{"formula": "rhombohedral Y₅P", "sg": "R-3m", "xc": "r²SCAN", "average volume per atom [Å^3/atom]": 31.2}
{"formula": "tetragonal Fe₃Pd₄Ni", "sg": "I4/mmm", "xc": "MACE-MPA-0 (machine-learned potential)", "average volume per atom [Å^3/atom]": 13.9}